Calculated properties

Cd₂BiSbGa₂S₈ in C2, #5 by PBEsol (remark: doubtful: the cell and its end members may not have kept one structure) → mixing enthalpy with respect to I4̄ CdBiGaS₄ and I4̄ CdSbGaS₄ 0.344 meV atom⁻¹